When ε-Ag3Sn in Pmmn, orthorhombic (-1.5% uniaxial strain along [010]) is calculated with r2SCAN+SOC, the E_strained − E_unstrained is 1.019 meV per atom and the axial stress under uniaxial loading (tensile positive) is -1.277 GPa. When Ag5Au in Pmmm, orthorhombic is calculated with DFT-r2SCAN, the ΔHf is -0.04 eV atom⁻¹. We ran DFT-HSE06 on zinc-blende ZnSe in F-43m, cubic and found that its calculated smallest direct gap is 2.511 eV. In experiments on ZnSe (F-43m), the band gap is 2.7 eV (bulk). We ran TPSS on Ti2Pt2GeSi in P-4m2, tetragonal (-1.2% biaxial strain in the (001) plane) and found that its E_strained − E_unstrained is 4.052 meV per atom and its ⟨σ∥⟩ (tension positive) is -2.203 GPa. When Ba3Zr2PbO9 in P-3m1, trigonal (-2.25% biaxial strain in the (0001) plane, other dimensions held) is calculated with DFT-PBEsol, the static k value is 42.8. When Pt2B in P63/mmc, hexagonal is calculated with DFT-HSE06, the calculated electronic band gap is 0.00 eV. We ran DD-RSH-CAM on KInCl2 in R-3m, rhombohedral and found that its calculated electronic band gap is 3.29 eV. We ran DFT-PBEsol on Mg2HfO4 in C2/m and found that its calculated electronic band gap is 3.80 eV.